First-principles data

Within AM05, Cd2Hg4SeS5 [Cm] is found to have a heat of formation of -0.5 eV atom⁻¹.

TiMo2CN2 [P3m1] was studied in mBEEF (remark: doubtful: it includes the strain energy of another functional's geometry), where its heat of formation equals -0.6 eV atom⁻¹.